Within r2SCAN+rVV10, Cs2NiGeCl6 (Fm-3m) is found to have a density ρ of 3.91 g/cm^3 and an atomization energy per atom of 3.44 eV per atom.
Mg4Ni2U2O11 (I4/mmm) was studied in r2SCAN+U, where its density ρ equals 6.07 g/cm^3.
Within r2SCAN, ZnPdTeO6 (P312) is found to have a computed minimum direct band gap of 2.02 eV.
Within r2SCAN, IrIn4 (Im-3m) is found to have a density ρ of 8.89 g/cm^3, a decomposition energy ΔEd (compound minus competing phases) of 129 meV/atom, an atomization energy per atom of 3.44 eV per atom and a N(EF) of 0.83 per eV per atom.
Cs2LiVS4 (Fddd) was studied in r2SCAN+rVV10, where its E_form equals -1.42 eV per atom.
Within r2SCAN+rVV10, CoTeBr (C2/m) is found to have a density ρ of 6.36 g/cm^3, a decomposition energy ΔEd (compound minus competing phases) of 102 meV/atom and an atomization energy per atom of 3.30 eV per atom.
Within r2SCAN+rVV10, TaSI3 (P2/c) is found to have a mean atomic volume of 34.0 Å³ per atom.
Within r2SCAN+U+rVV10, CrF3 (R-3c) is found to have a density ρ of 4.03 g/cm^3 and a decomposition energy ΔEd (compound minus competing phases) of -216 meV/atom. In experiments on CrF3 (R-3c), the density is 3.8 g/cm³ (288 to 298 K).
HgVF6 (P-1) was studied in r2SCAN+rVV10, where its density ρ equals 5.70 g/cm^3, its decomposition energy ΔEd (compound minus competing phases) equals -4 meV/atom and its atomization energy per atom equals 3.96 eV per atom.
CdSe (cadmium(II) selenide) (P4/nmm) was studied in HSEsol, where its magnetization M equals 0.00 μ_B/atom.
Within r2SCAN+rVV10, KB3O5 (P1) (no spin) is found to have a density ρ of 2.63 g/cm^3 and an atomization energy per atom of 6.37 eV per atom.
Within r2SCAN, Li2OsIr3 (P63/mmc) is found to have a mean atomic volume of 13.8 Å³ per atom.